the MnP-type NiSi (111) twin boundary with Si in place of Ni (0.88 at/nm² of solute) was studied in RPBE (remark: not checked against measurements), where its most-stable-site segregation energy, bulk NiSi same-site reference, negative when bound equals -1.17 eV.